Simulation summary

When tetragonal ordered In0.5Ga0.5N [P-4m2] is calculated with revPBE (remark: doubtful: it includes the strain energy of another functional's geometry), the alloy formation enthalpy from the F-43m parent compounds GaN and InN is 52.46 meV per atom.